{"formula": "InGaO3", "sg": "R32", "case": "(0001) in-plane biaxial strain of -2.25%", "xc": "DFT (PBE)", "mean in-plane stress, positive in tension [GPa]": -8.331}
{"formula": "orthorhombic-I HfO2", "sg": "Pbca", "case": "+1.6% biaxial strain in the (100) plane, other dimensions held", "xc": "DFT (PBEsol)", "mean in-plane stress, positive in tension [GPa]": 7.432}
{"formula": "ordered SrHf0.5Ti0.5O3", "sg": "Pmm2", "case": "(100)-plane biaxial strain: +3%, cell clamped out of plane", "xc": "DFT (PBEsol)", "mean in-plane stress, positive in tension [GPa]": 8.714}
{"formula": "Sn7ZnO8", "sg": "Pmm2", "case": "-1.5% biaxial strain in the (001) plane, other dimensions held", "xc": "r2SCAN+D3(BJ)", "mean in-plane stress, positive in tension [GPa]": -3.115}
{"formula": "MgCd3Zn2O6", "sg": "Cm", "case": "(001)-plane biaxial strain: +1.6%, cell clamped out of plane", "xc": "DFT (PBE)", "mean in-plane stress, positive in tension [GPa]": 3.722}
{"formula": "AuCu5I6", "sg": "P3m1", "case": "(11-20) in-plane biaxial strain of -2%", "xc": "DFT (PBEsol)", "mean in-plane stress, positive in tension [GPa]": -1.294}
{"formula": "ordered Ge0.375Si0.625", "sg": "Pmm2", "case": "(001) in-plane biaxial strain of +3%", "xc": "DFT (PBEsol)", "mean in-plane stress, positive in tension [GPa]": 3.983}
{"formula": "ordered ScIn0.5Ga0.5O3", "sg": "R3", "case": "(0001) in-plane biaxial strain of -3.6%", "xc": "DFT (PBEsol)", "mean in-plane stress, positive in tension [GPa]": -13.50}
{"formula": "LaYAl2O6", "sg": "R32", "case": "-1% biaxial strain in the (10-10) plane", "xc": "DFT (PBEsol)", "mean in-plane stress, positive in tension [GPa]": -4.228}
{"formula": "In2SbBi", "sg": "P4mm", "case": "(110) in-plane biaxial strain of +1.2%", "xc": "PBE+D3(BJ)", "mean in-plane stress, positive in tension [GPa]": 0.789}
{"formula": "PbCd5Se6", "sg": "P3m1", "case": "(0001)-plane biaxial strain: +2.4%, cell clamped out of plane", "xc": "DFT (PBE)", "mean in-plane stress, positive in tension [GPa]": 1.991}
{"formula": "ordered In1.5Ga1.5N2Sb", "sg": "Cm", "case": "(100) in-plane biaxial strain of +3%", "xc": "DFT (PBEsol)", "mean in-plane stress, positive in tension [GPa]": 3.222}
{"formula": "K2Na2OI2", "sg": "I4/mmm", "case": "(001)-plane biaxial strain: +3.6%, cell clamped out of plane", "xc": "DFT (PBEsol)", "mean in-plane stress, positive in tension [GPa]": 1.085}
{"formula": "AgCu3O2", "sg": "Cmce", "case": "(001)-plane biaxial strain: +2%, cell clamped out of plane", "xc": "DFT-LDA", "remark": "doubtful", "mean in-plane stress, positive in tension [GPa]": 4.457}
{"formula": "RuCo2Cu", "sg": "Cm", "case": "+3% biaxial strain in the (100) plane, other dimensions held", "xc": "DFT (PBE)", "remark": "doubtful", "mean in-plane stress, positive in tension [GPa]": 12.77}
{"formula": "Mg5Cd2O7", "sg": "C2/m", "case": "(001)-plane biaxial strain: -3%, cell clamped out of plane", "xc": "DFT (PBEsol)", "mean in-plane stress, positive in tension [GPa]": -12.76}